First-principles data

1. wurtzite gallium nitride, Ag-on-Ga substitution, charge -1, spin 1/2, about C3v symmetry, nucleus: Ga with 4 N at 1.95 to 1.96 Å, 7.3 Å from the atom with the most spin: HSE (remark: the isotropic part lacks core polarization) isotropic ⁶⁹Ga hyperfine coupling a 9.43 MHz, axial ⁶⁹Ga hyperfine coupling b (A∥ = a + 2b) 0.87 MHz
2. β-gallium oxide, Ag-on-Ga substitution, charge +1, spin 1/2, on the Ga site with 6 O at a mean 2.00 Å, about C1 symmetry, nucleus: Ga with 4 O at 1.83 to 1.85 Å, 1.85 Å from the atom with the most spin: HSE (remark: the isotropic part lacks core polarization) isotropic ⁶⁹Ga hyperfine coupling a -36.7 MHz, axial ⁶⁹Ga hyperfine coupling b (A∥ = a + 2b) 2.60 MHz
3. cubic gallium arsenide, W interstitial, charge +2, spin 1, about C3v symmetry, nucleus: Ga with 4 As at 2.40 to 2.55 Å and 1 W at 2.56 Å, 2.56 Å from the atom with the most spin: r²SCAN on HSE06 geometries (remark: the isotropic part lacks core polarization; in a test radical the isotropic part was over 25% off the all-electron value) isotropic ⁶⁹Ga hyperfine coupling a -44.4 MHz, axial ⁶⁹Ga hyperfine coupling b (A∥ = a + 2b) -0.86 MHz